First-principles data

La2NiRhGe6 in No. 38; LAK (remark: doubtful: it includes the strain energy of another functional's geometry); mixing energy relative to LaRhGe3 and LaNiGe3 in the I4mm structure: -1.178 meV per atom